First-principles data

r²SCAN+rVV10 run on H2O adsorbed on GaAs(100)-(2×2), ending in As dimers with one H each, coverage 0.78 per nm², intact finished: nearest nonbonded approach of adsorbate O to surface Ga = 3.23 Å, largest change in O-H bond length on adsorption = 0.004 Å
rev-vdW-DF2 run on trilayer with MoS2 (AbA) at the bottom, MoS2 (CaC) in the middle and WS2 (AbA) on top, atomic planes listed from the bottom, A/B/C for anions, layers strained to share one in-plane unit cell (remark: not checked against measurements) finished: a-axis lattice constant = 3.166 Å, per-interface interlayer cohesive energy = 22.56 meV Å⁻², Δφ (electrostatic potential in vacuum, above minus below) = 37.8 mV, perpendicular 2D polarization P⊥ (positive from bottom to top) = 0.335 pC/m
DFT-PBEsol run on F at the Σ5 (210)/[001] symmetric tilt GB in body-centred cubic Mo, 1 solute atom per 0.89 nm² (remark: only its sign in r2SCAN was checked against measurements) finished: change in ideal work of separation per segregant atom, Rice-Wang thermodynamic model, segregant at its most favourable site on either fracture surface (negative if embrittling) = -3.29 eV
hybrid DFT (HSE06) run on beta-Si3N4 [P63/m], S on N's site, on the 2c site with 3 Si neighbours at a mean 1.73 Å (remark: the host's gap may be too narrow; this method missed its lab check) finished: (+/-) transition level above the valence band = 3.90 eV, (+/-) transition level below the conduction band = 1.87 eV
PBEsol ΔSCF on HSE06 geometries run on amorphous In3GaZn2O8 with an amorphous HfO2 overlayer, Ga atom (bonded to 6 O at 1.95 to 2.05 Å; 4.0 Å into the amorphous In3GaZn2O8 from the interface) in a stack (remark: atoms' shifts narrowly missed their lab check; one small model of the interface) finished: Ga 2p CLS vs. mean BE inside a-In3GaZn2O8 = 0.04 eV, initial-state contribution to the Ga 2p core-level shift relative to the mean line inside the amorphous In3GaZn2O8 = 0.00 eV, final-state screening component of the Ga 2p XPS shift from the mean line in the bulk-like region of the amorphous In3GaZn2O8 = 0.04 eV
r²SCAN+rVV10//rev-vdW-DF2 run on Ni2Al3 [P-3m1], (10-10) surface, outer planes as cut: Al/AlNi/AlNi/Al at depths of 0.0/1.2/2.3/3.5 Å, axes: 4.0 × 4.0 × 4.9 Å (remark: not checked against measurements) finished: surface energy (at mid-range chemical potentials) = 1.86 J m⁻²
HISS run on O vacancy near the interface of SiO2 on the polar faces of 4H-SiC, 2.6 Å into the amorphous SiO2 from interface 1, the Si face, (0001), of 4H-SiC against SiO2, at a site bonded to 2 Si, Fermi level at the VBM of 4H-SiC, against O2 molecules (remark: one site in one model; not checked against measurements) finished: ΔEf, charge state 0 = 5.80 eV
r²SCAN+rVV10 run on SiCl4 adsorbed on bare AlN(10-10), coverage 1.08 per nm², intact (remark: not checked against measurements; at best metastable, as a reacted form is lower in r2SCAN+rVV10) finished: E_ads (negative for stable adsorption) = -0.75 eV